Simulation summary

With PET-MAD, on structures that it relaxed and DFT didn't, we obtain for the (010) face of Sc3CsO5 (space group Cmcm, no. 63) (remark: on (010), O next to Cs and Sc, H to Cs, O and Sc) a H2O dissociation barrier from the adsorbed state, with energies and relaxed structures from a machine-learned interatomic potential of 0.86 eV and a MLIP transition-state energy for H2O dissociation on MLIP-relaxed structures of -0.16 eV.

Calculations on the (010) face of MnBa2O3 (space group C2/c, no. 15) with PET-MAD, on structures that it relaxed and DFT didn't (remark: on (010), O next to Ba, H to Ba and O) yield a H2O dissociation barrier from the adsorbed state, with energies and relaxed structures from a machine-learned interatomic potential of 0.03 eV and a MLIP transition-state energy for H2O dissociation on MLIP-relaxed structures of -0.83 eV.

Calculations on the (100) face of Os3Sn4O14 (space group Cmmm, no. 65) with PET-MAD, on structures that it relaxed and DFT didn't (remark: on (100), O next to Sn, H to O) yield a H2O dissociation barrier from the adsorbed state, with energies and relaxed structures from a machine-learned interatomic potential of 0.54 eV, a MLIP transition-state energy for H2O dissociation on MLIP-relaxed structures of -0.50 eV and a co-adsorption energy of neighbouring H2O fragments from a machine-learning interatomic potential at its own optimised geometries of -0.54 eV.

Calculations on the (111) face of Ir8Ni12FeRe2B6 (space group Fm-3m, no. 225) with PET-MAD, on structures that it relaxed and DFT didn't (remark: on the Ir side of (111), O next to Fe, H to Fe and Ni) yield a H2O dissociation barrier from the adsorbed state, with energies and relaxed structures from a machine-learned interatomic potential of 0.72 eV and a MLIP transition-state energy for H2O dissociation on MLIP-relaxed structures of -0.03 eV.